Simulation summary

| Crystal | Space group | System | Theory | Remark | Surface binding energy per adsorbed H atom with respect to ½ H$_{2}$ (negative if favourable, not ZPE-corrected) [eV] |
|---|---|---|---|---|---|
| cubic Cu | Fm$\bar{3}$m | isolated 1.14 nm thick (110) slab, 9 atomic layers, with 5.5 H atoms/nm² adsorbed in an ordered layer on the top face | RPBE on rescaled r2SCAN geometries | not checked against measurements | 0.03 |
| tetragonal WSi$_{2}$ | I4/mmm | isolated 1.14 nm thick (110) slab, 5 atomic layers, with 5.6 H atoms/nm² adsorbed in an ordered layer on the top face | RPBE on rescaled r2SCAN geometries | not checked against measurements | -0.39 |
| cubic Rh | Fm$\bar{3}$m | isolated 3.08 nm thick (111) slab, 14 atomic layers, with 8 H atoms/nm² adsorbed in an ordered layer on the top face | RPBE on rescaled r2SCAN geometries | not checked against measurements | -0.37 |